DFT results

Rb4In2S5 (P-1, #2) / r2SCAN / formation energy -1.23 eV per atom
Ag2MoBr6 (R-3, #148) / r2SCAN+rVV10 / formation energy -0.56 eV per atom
D03 Fe3Co (Fm-3m), dilute Bi solute / r2SCAN / heat of solution of Bi 2.38 eV / heat of solution of Bi at saturation 2.38 eV / change of volume by one atom of Bi 13.3 Å³
FeIn3 (P4_2/mnm, #136), (001) face / r2SCAN+rVV10 / surface energy 1.00 J/m²
BiSbTe2S (R3m, #160) / HSE06 / calculated band gap 0.68 eV
Sr3Zn4Ge4 (Immm, #71), (015) face / r2SCAN / work function 3.20 eV
BaRu2B2 (I4/mmm, #139) / r2SCAN / volume 18.1 Å³ per atom
TlTbTe4 (P4/nbm, #125) / HSE06 (remark: 4f levels left out) / calculated band gap 0.54 eV
RuPt7 (Fm-3m, #225), neutral platinum vacancy / LDA / change of the net moment by a vacancy 0.00 μB
Pd13Sn2 (P-1, #2) / r2SCAN / formation energy -0.29 eV per atom
HfTa2N (P4/nmm), (001) surface / RPBE / adsorption energy of H by RPBE 0.17 eV / adsorption energy of N by RPBE 0.45 eV / adsorption energy of H less that of N by RPBE -0.28 eV
CuIn2PS2 (I-4m2, #119) / r2SCAN / formation energy -0.54 eV per atom
iron orthosilicate (Fe2SiO4) (Pnma, #62), (100) face / r2SCAN+U / adsorption energy of H2O on a metal or metalloid ion -0.97 eV / adsorption energy of NH3 on a metal or metalloid ion -1.21 eV / adsorption energy of H2O on a metal or metalloid ion less that of NH3 0.24 eV
Ca3Ga2P4 (C2/c, #15), (10-1) face / r2SCAN / surface energy 0.58 J/m²
VAl5 (P6_322, #182), (11-21) face / r2SCAN / surface energy 1.36 J/m²
B2 AuZn (Pm-3m, #221), (110) face / r2SCAN / work function 4.84 eV